DFT results

Task: estimate the HSE result for a nearest-neighbor Cu_i–Ca_Al pair in sapphire (aluminium oxide) (charge -1, spin 1/2, about C3 symmetry, nucleus: Cu with 6 O at 2.10 to 2.24 Å and 1 Al at 2.14 Å, part of the defect, 2.14 Å from the atom with the most spin) (remark: not checked against measurements; this charge is never the stable one).
Answer: ⁶³Cu quadrupole coupling constant CQ -14.2 MHz and quadrupole asymmetry parameter 0.00

Q: What does DD-PBE0 on HSE06 geometries give for Al on Hf's site next to interstitial Cu in monoclinic HfO2 in P21/c (charge +3, spin 1/2, about C1 symmetry, nucleus: Cu with 5 O at 1.80 to 2.36 Å, 1 Al at 2.53 Å and 1 Hf at 2.68 Å, part of the defect, 3.24 Å from the atom with the most spin) (remark: not checked against measurements)?
A: The ⁶³Cu quadrupole coupling constant CQ is 84.6 MHz.

Task: estimate the HSE result for the point defect Cu_Y in cubic yttrium(III) oxide (charge +2, spin 1, on the Y site with 6 O at a mean 2.28 Å, about C1 symmetry, nucleus: Cu with 4 O at 1.85 to 1.90 Å, part of the defect, 3.05 Å from the atom with the most spin) (remark: not checked against measurements; a lower, rearranged state exists).
Answer: ⁶³Cu quadrupole coupling constant CQ 96.6 MHz and quadrupole asymmetry parameter 0.29